The etch step (*O)3Si(CH3) + HF(g) + HF(g) → (*O)3SiF + CH4(g) + HF(g) (HF replacing CH3, with a second HF as the proton's relay) on amorphous SiO₂ functionalized with Si-CH₃ at 4.1 groups per nm² (Si site with initial Si-O bond lengths of 1.61, 1.64 and 1.66 Å and Si-C of 1.84 Å, cleavage of the 1.84 Å bond, 1.45 nm² surface cell) was studied in HSE06-D3(BJ)//r2SCAN+rVV10 with a ωB97M-V cluster correction (remark: not checked against measurements; may include the release of crowding strain; one patch of a glass that a learned potential made; one site of one small amorphous model), where its energy of reaction for infinitely separated reactants and products equals -1.61 eV, its ΔE_rxn from isolated reactants to adsorbed products (before desorption) equals -2.12 eV and its product desorption energy (total for both gas molecules) equals 0.50 eV.
The etch step *RuO2Cl + *Cl → RuO2Cl2(g) (the Ru is an adatom, and takes Cl from the terrace) on Ru(0001) + 6.0 Cl nm⁻² (terrace) (1.01 nm² surface cell) was studied in rev-vdW-DF2//r2SCAN+rVV10 (remark: not checked against measurements; its electronic state is in doubt), where its energy of reaction with the products at infinite separation equals 4.21 eV, its reaction energy with the adsorbed products as the final state equals -0.12 eV and its desorption energy of the gaseous reaction product equals 4.33 eV.
The reaction [CH3O3S]* + HfCl4 → Cl* + [CH3O3S]HfCl3 at a full inhibitor layer of methanesulfonic acid (bound by MeSO3H + NH2* → CH3SO3* + NH3; 3.4 per nm²) on a-Si₃N₄ slab terminated by NH₂ (4.3 nm⁻²) and NH (4.3 nm⁻²) (1.16 nm² supercell) was studied in HSE06-D3(BJ)//r2SCAN+rVV10 (remark: not checked against measurements; its edge-sharing tetrahedra may be unusually reactive; one patch of a glass that a learned potential made; the slab has a lower form), where its reaction energy with the products still adsorbed, referenced to the separated reactants equals -0.64 eV and its reaction energy including product desorption, relative to the separated reactants equals 0.46 eV.
the reaction Mo(C2H4)F5* → MoF5* + C2H4* on Mo(110) was studied in r2SCAN+rVV10//rev-vdW-DF2 (remark: this method puts whole depositions too far uphill), where its ΔE_rxn (species adsorbed separately) equals -1.48 eV.
Within RPBE//rev-vdW-DF2, Rh(CO)(ads) → Rh(ads) + CO(ads) on Rh(211) (remark: this method puts whole depositions too far uphill) is found to have a ΔE_rxn (species adsorbed separately) of -0.05 eV.
The reaction Cl* + AsH3 → AsH2* + HCl on Cl-passivated Si(100)-2×1 with each dimer atom bonded to one Cl (1.18 nm² supercell) was studied in r2SCAN+rVV10 (remark: not checked against measurements; the gaseous product is hardly bound there), where its reaction energy with the products still adsorbed, referenced to the separated reactants equals 0.48 eV.
Within r2SCAN+rVV10, the reaction [CH3S]* + MoCl5 → Cl* + [CH3S]MoCl4 at a full inhibitor layer of methanethiol (bound by MeSH + OH* → CH3S* + H2O; 4.5 per nm²), less one molecule per cell, on a-Al₂O₃ with a surface OH coverage of 7.2 per nm² (1.11 nm² supercell) (remark: not checked against measurements; one patch of a glass that a learned potential made; the slab has a lower form) is found to have a reaction energy with the products still adsorbed, referenced to the separated reactants of -1.75 eV and a reaction energy including product desorption, relative to the separated reactants of -0.98 eV.
NH₂NH(ads) → NH₂(ads) + NH(ads) on mixed-terminated (N/Ti) TiN(100) was studied in optB88-vdW//rev-vdW-DF2 (remark: not checked against measurements), where its ΔE_rxn (species adsorbed separately) equals -0.81 eV.
the elementary step RhCl(PF₃)₂* → Rh(PF₃)₂* + Cl* on the Si-terminated (011) surface of MnP-type RhSi (axes b < a < c) was studied in rev-vdW-DF2 (remark: this method puts whole depositions too far uphill), where its ΔE_rxn (species adsorbed separately) equals -0.58 eV.
the C₂H₄ + O → CH₂CH + OH reaction with all species adsorbed on W(110) was studied in RPBE//rev-vdW-DF2 (remark: not checked against measurements), where its ΔE_rxn (species adsorbed separately) equals 0.68 eV.